Calculated properties

Crystal, Symmetry, Functional, Remark, Highest phonon wavenumber at q = 0 (without LO–TO splitting) [cm^-1]
ThOBr2, P21/m, r2SCAN, without LO-TO splitting, 496